Calculated properties

formula & case & functional & remark & result \\
\hline
HfO₂(-111) (monoclinic, hydroxylated, 2.3 terminal OH nm⁻² + 2.3 bridging OH nm⁻²) & Mo atom (in Cl3MoO; bonded to O and 3 Cl, and to 2 O of the surface) of the adsorbed product of the step O-H* + MoOCl4 → O-MoOCl3* + HCl, surface coverage 0.76 nm⁻² & r2SCAN on r2SCAN+rVV10 geometries & the product may have lower forms; less sure, as electrons probably drifted into a level that the hole pulls down & Bader charge of Mo (with the core hole, counting its charge) 2.21 e; adsorbate's gain of Bader electrons with the core hole (which overstates the charge transfer) 0.60 \\
titanium tin carbide MAX phase & crystal structure from r2SCAN & HSE06 + Boltzmann transport with a constant relaxation time & the same calculation in r2SCAN missed its lab check on Hall coefficients for a constant mean free path; so anisotropic that a polycrystal's value can lie far from the mean & ordinary weak-field Hall coefficient at 295 K (negative if electron-like) (field along a) -3.60 ×10⁻¹⁰ m³/C; ordinary weak-field Hall coefficient at 295 K (negative if electron-like) (field along c) -1.11 ×10⁻¹⁰ m³/C; ordinary weak-field Hall coefficient at 295 K (negative if electron-like) (averaged over directions) -2.77 ×10⁻¹⁰ m³/C \\
a-AlF₃ & reaction Al* + 3 F* + 2 Sn(acac)2(g) → Al vacancy + AlF(acac)2(g) + 2 SnF(acac)(g) at a top Al atom (originally bonded to 5 F), simulation cell with a 1.39 nm² cross-section parallel to the surface & RPBE//r2SCAN+rVV10 & r2SCAN+rVV10 missed its lab check on which materials etch; one site of one small amorphous model & overall reaction energy per atom removed 0.78 eV \\
zinc oxide & lithium atom occupying a zinc lattice site, charge state -1, free-carrier scattering neglected, defect concentration 1 × 10²⁰ cm⁻³ & PBEsol (partly with r2SCAN force constants) + T-matrix and Boltzmann transport & the same calculation in r2SCAN missed its lab check on dopants that give free carriers & mean phonon-defect scattering rate from the mass change alone (1.5 THz) 0.62 ns⁻¹; mean phonon-defect scattering rate from the mass change alone (2 THz) 1.8 ns⁻¹; mean phonon-defect scattering rate from the mass change alone (3 THz) 13 ns⁻¹; mean phonon-defect scattering rate from the mass change alone (4 THz) 36 ns⁻¹ \\
the aqueous cleavage of the Al-O bond of AlF2(H2O)-OAl(OH)2(H2O) (a cluster model of Al2O3) by H2O2 (keeping its O-O bond) & 3 further explicit waters, etchant at 1 mol/L, a path on which the metal first binds the new group & ωB97M-V/C-PCM//B3LYP-D4 & this method missed its lab check; includes the metal's uptake of water; the metal may hold too few waters; forms with a further bridge, which can be much lower, were left out & Gibbs energy of the product complex relative to the separated reactants (25 °C) 1.4 kJ/mol \\
[Al(NH₂OH)(H₂O)₅]³⁺(aq) & octahedral, singlet, ligand bound by 1 O on N, protonated at amine N; ligand, in any protonation state: hydroxylamine & ωB97M-V/SMD//B3LYP-D4 with no outer waters & - & Wiberg bond order from Al to the ligand's O on N 0.49; lowest Wiberg bond order from Al to water 0.35; highest Wiberg bond order from Al to water 0.37 \\
H-saturated Si(111) (one H bonded to each top Si atom) after 10.4 H per nm² has been adsorbed & reaction 1/2 H2(g) → H(surface), simulation cell with a 1.15 nm² cross-section parallel to the surface & r2SCAN+rVV10 & this method missed its lab check on metals; a rebuilt layer, which a real surface needn't reach & mean reaction energy (from zero up to this coverage) 0.10 eV; mean reaction energy (from 6.9 per nm² up to this coverage) 0.05 eV \\
a-InGaZnO₄ (low density, 4.75 g/cc) & O atom (bonded to 1 In, 1 Ga and 1 Zn; 3.17 Å from the defect) at an O vacancy holding one H (charge +1; as H on metal; the missing O was bonded to 2 In and 1 Ga; nearest metals Ga at 1.7 Å, In at 2.0 Å, In at 2.4 Å, Ga at 3.3 Å and Zn at 3.8 Å) & LAK on r2SCAN geometries & such values missed their lab check; a learned potential made the glass & quadrupole coupling C_Q of ¹⁷O 4.63 MHz \\
the reaction O2* → 2 O* on Rh(211) precovered with 16.9 O per nm² & 1.07 nm² cell & rev-vdW-DF2 & this method missed its lab check on clean surfaces' barriers; the surface itself rearranges; the layer rearranges into a higher form than its reference, and a lower one may exist; the layer has a lower arrangement that the search missed; may include a further rebuilding of the surface; the layer is metastable & activation barrier from the adsorbed reactant 0.48 eV \\
neutral Zr atom interacting with a neutral Tc atom in vacuum & most stable electronic state found & scalar-relativistic r2SCAN & - & highest occupied orbital energy (0.7 Å apart) -2.19 eV; highest occupied orbital energy (0.8 Å apart) -2.47 eV; highest occupied orbital energy (0.9 Å apart) -2.75 eV; highest occupied orbital energy (1 Å apart) -2.81 eV; highest occupied orbital energy (1.1 Å apart) -2.81 eV; highest occupied orbital energy (1.2 Å apart) -2.83 eV \\
bixbyite yttrium oxide & lithium diffusing interstitially, path: the lowest for long-range travel, charge +1 & r2SCAN & not checked against measurements & migration barrier at a hydrostatic volume change of -1.5% 0.789 eV; migration barrier at a hydrostatic volume change of +1.5% 0.865 eV; migration barrier at -2% biaxial strain in the (001) plane in the most favourable orientation 0.751 eV; migration barrier at +2% biaxial strain in the (001) plane in the most favourable orientation 0.869 eV; migration barrier at -1% strain under uniaxial stress along [110] in the most favourable orientation 0.811 eV; migration barrier at +1% strain under uniaxial stress along [110] in the most favourable orientation 0.841 eV \\
unsaturated bond on a Si atom bonded to three C atoms, close to the interface of SiO₂ on the polar faces of 4H-SiC, model 3 & 0.6 Å into the 4H-SiC from interface 1, the Si face, (0001), of 4H-SiC against SiO2, total charge 0, reaction: Si• + H2 → Si-H + H & RPBE & one path at one site in one model; the released atom ends up bonded, not free; the same calculation in HSE06 missed its lab check & energy of the transition state relative to the neutral dangling bond alone and H2 in the gas 0.85 eV; energy of the final state relative to the neutral dangling bond alone and H2 in the gas -1.00 eV; reaction energy from separated reactants to separated products 0.88 eV \\
gas-phase reaction Mo(NMe2)5 → Mo(NMe2)4 + NMe2 & - & a collision-limit estimate on ωB97M-V//PBE0-D3(BJ) & not checked against measurements & log10 of an upper bound on the high-pressure rate constant in s⁻¹ (200 °C) 8.1; log10 of an upper bound on the high-pressure rate constant in s⁻¹ (300 °C) 10.0; log10 of an upper bound on the high-pressure rate constant in s⁻¹ (400 °C) 11.4 \\
NH₂/NH-terminated β-Si₃N₄(0001) with 6.0 NH₂ nm⁻² and 6.0 NH nm⁻² & Al atom (in CH5AlN; bonded to N and C, and to 3 N of the surface) of the adsorbed product of the step N-AlMe2* + NH3 → N-AlMe(NH2)* + CH4 (earlier: AlMe3 monomer binds at N-H and loses Me as CH4), surface coverage 0.67 nm⁻² & r2SCAN on r2SCAN+rVV10 geometries & the product may have lower forms & Bader charge of Al (ground state) 2.40 e; Bader charge of Al (with the core hole, counting its charge) 2.60 e; adsorbate's gain of Bader electrons with the core hole (which overstates the charge transfer) 0.44 \\
magnesium oxide & rhenium atom occupying a magnesium lattice site & r2SCAN & the spin is unsure & unpaired electrons (charge +4) 1; unpaired electrons (charge +3) 2; unpaired electrons (charge +2) 3; unpaired electrons (charge +1) 2; unpaired electrons (charge 0) 1; unpaired electrons (charge -1) 0.0 \\
amorphous indium gallium zinc oxide (In:Ga:Zn = 10:1:1 in atomic ratio) with interstitial oxygen & at a site where it rests at charge 0 as a peroxide ion, with O bonded to In at 2.23 Å, In at 2.25 Å, and O bonded to Zn at 1.97 Å, In at 2.26 Å, In at 2.41 Å, Fermi level at the conduction band minimum, against ½O2 & HSE06 & a learned potential made the glass; not checked against measurements, and a related check on crystals missed; a single hole may be bound too weakly; one site in one model & formation energy (charge -1) 0.79 eV \\